h-BN, complex of a boron-on-nitrogen antisite and a nitrogen-on-boron antisite, at the measured lattice, charge -1, spin 1/2, about C1 symmetry, nucleus: B with 3 N at 1.46 to 1.49 Å, 4.88 Å from the atom with the most spin; DD-PBE0 on HSE06 geometries (remark: this charge is never the stable one); isotropic hyperfine parameter a for ¹¹B: 3.27 MHz; dipolar hyperfine coupling T of ¹¹B (A∥ = a_iso + 2T): 2.04 MHz; ¹¹B nuclear quadrupole coupling eQV_zz/h: 3.07 MHz; net spin within the atom's Voronoi cell: 0.029 electrons